compound, space group, theory, result
ZnPtTiMg, "F-43m, cubic", r²SCAN, interband ε2 (3 eV) 8.4; interband ε2 (5 eV) 19
AuYb2, "Pnma, orthorhombic", r²SCAN, interband ε2 (3 eV) 6.1; interband ε2 (5 eV) 4.3
La3ZnIn2, P-3m1, r²SCAN, interband ε2 (0.5 eV) 35; interband ε2 (0.75 eV) 31; interband ε2 (1 eV) 41; interband ε2 (1.25 eV) 36; interband ε2 (1.5 eV) 31; interband ε2 (2 eV) 23
Ni3FeB2, "Fmm2, orthorhombic", r²SCAN, interband ε2 (3 eV) 13; interband ε2 (5 eV) 8.0
BiPt4Sr2Sb3, "P-4m2, tetragonal", r²SCAN, interband ε2 (0.5 eV) 88; interband ε2 (0.75 eV) 36; interband ε2 (1 eV) 23; interband ε2 (1.25 eV) 24; interband ε2 (1.5 eV) 19; interband ε2 (2 eV) 13
TlNaN, "C2/m, monoclinic", r²SCAN, interband ε2 (3 eV) 4.4; interband ε2 (5 eV) 1.5
Au2AgPt, "P4/mmm, tetragonal", r²SCAN, interband ε2 (3 eV) 13; interband ε2 (5 eV) 4.9
In2AgSc, "P4/mmm, tetragonal", r²SCAN, interband ε2 (0.5 eV) 29; interband ε2 (0.75 eV) 34; interband ε2 (1 eV) 24; interband ε2 (1.25 eV) 21; interband ε2 (1.5 eV) 19; interband ε2 (2 eV) 21
LaMg4Sn2, P42/mnm, r²SCAN, interband ε2 (3 eV) 15; interband ε2 (5 eV) 4.7
SnRhHo, "P-62m, hexagonal", r²SCAN, interband ε2 (3 eV) 16; interband ε2 (5 eV) 9.4
Ga4CoTh, "Cmcm, orthorhombic", r²SCAN, interband ε2 (0.5 eV) 63; interband ε2 (0.75 eV) 46; interband ε2 (1 eV) 44; interband ε2 (1.25 eV) 40; interband ε2 (1.5 eV) 31; interband ε2 (2 eV) 29
Ag2MgBa, "R-3m, rhombohedral", r²SCAN, interband ε2 (3 eV) 5.5; interband ε2 (5 eV) 3.1
Nb5RaO8, "P4/m, tetragonal", r²SCAN, interband ε2 (3 eV) 6.6; interband ε2 (5 eV) 8.6
AuHfSi, "C2/m, monoclinic", r²SCAN, interband ε2 (3 eV) 14; interband ε2 (5 eV) 11
Mg3Ni2In4, C2/m, r²SCAN, interband ε2 (0.5 eV) 94; interband ε2 (0.75 eV) 55; interband ε2 (1 eV) 42; interband ε2 (1.25 eV) 34; interband ε2 (1.5 eV) 32; interband ε2 (2 eV) 23
AlAg3Ca2Ge4, "P-4m2, tetragonal", r²SCAN, interband ε2 (0.5 eV) 32; interband ε2 (0.75 eV) 23; interband ε2 (1 eV) 17; interband ε2 (1.25 eV) 12; interband ε2 (1.5 eV) 10; interband ε2 (2 eV) 16
Sr2Pt6Ge3, P-62m, r²SCAN, interband ε2 (0.5 eV) 58; interband ε2 (0.75 eV) 34; interband ε2 (1 eV) 35; interband ε2 (1.25 eV) 20; interband ε2 (1.5 eV) 17; interband ε2 (2 eV) 18
AlIr2TaLa, "I-4m2, tetragonal", r²SCAN, interband ε2 (3 eV) 16; interband ε2 (5 eV) 13
Y8CP3Te4, R-3m, r2SCAN+rVV10, interband ε2 (3 eV) 7.2; interband ε2 (5 eV) 9.8
Au2NiFe, "P4mm, tetragonal", r²SCAN, interband ε2 (0.5 eV) 48; interband ε2 (0.75 eV) 53; interband ε2 (1 eV) 34; interband ε2 (1.25 eV) 24; interband ε2 (1.5 eV) 20; interband ε2 (2 eV) 16
InMoSc2C, "P4/mmm, tetragonal", r²SCAN, interband ε2 (3 eV) 15; interband ε2 (5 eV) 7.7
Co8Mo, "I4/mmm, tetragonal", r²SCAN, interband ε2 (3 eV) 23; interband ε2 (5 eV) 5.8
Cu2ZrCa, "P4/mmm, tetragonal", r²SCAN, interband ε2 (3 eV) 8.0; interband ε2 (5 eV) 7.9
Pt2RuSc3, "P-3m1, trigonal", r²SCAN, interband ε2 (0.5 eV) 90; interband ε2 (0.75 eV) 24; interband ε2 (1 eV) 17; interband ε2 (1.25 eV) 14; interband ε2 (1.5 eV) 12; interband ε2 (2 eV) 8.1